DFT results

At the r²SCAN level, CoMnRhTi<sub>3</sub> (space group No. 139) shows an enthalpy of formation of -0.51 eV atom⁻¹.
According to vdW-DF2, HgSbO<sub>2</sub>I (space group No. 11) has an enthalpy of formation of -0.95 eV atom⁻¹.